First-principles data

NH₂/NH₃-terminated AlN(0001), with NH₂ on 3/4 and NH₃ on 1/4 of the topmost Al atoms, reaction BuPO3H2 → PC4H10O3* + H* (BuPO3H2 = butylphosphonic acid), at a gas pressure of 10 Pa, in a 1.00 nm² simulation cell by transition-state theory on optB88-vdW//r²SCAN+rVV10 (remark: r2SCAN+rVV10 missed its lab check on sticking probabilities; no saddle was found; the polar slab has an unscreened field) → log10(r_fwd / s⁻¹) per site at 250 °C, reverse reaction neglected 4.3